formula  space group  system  theory  result
Al5Sr4SiAsO12  I-4  -  DFT (r2SCAN)  ρ 3.24 g cm⁻³; signed distance to the hull of all other phases (positive above) 22 meV/atom; cohesive energy 6.00 eV atom⁻¹
Ga5In3Zn8O20  R3m  -  DFT (r2SCAN)  formation energy from the elements -1.83 eV atom⁻¹
Ba3BeO5  P2_1/m  -  DFT (r2SCAN)  formation energy from the elements -2.55 eV atom⁻¹
MnZnO2  I-42d  -  hybrid DFT (HSE06)  highest magnetic moment on any atom 4.02 μB; saturation magnetization 0.00 T; energy gain of the FM state over the most stable alternative spin configuration -113 meV per magnetic atom
RhNiTa2B2 (011) surface  Pmn2_1  no spin  DFT (r2SCAN)  surface energy σ 3.01 J m-2
Sc24BaS25  I4/m  -  DFT (r2SCAN)  modulus of rigidity 56 GPa; Young's modulus (Y) 141 GPa
BeNiNb4Ta4Si2  P4  -  DFT (r2SCAN)  average vacancy-set energy 2.86 eV
SnRuBa  P4/nmm  -  r²SCAN+rVV10  volume per atom 28.4 A^3/atom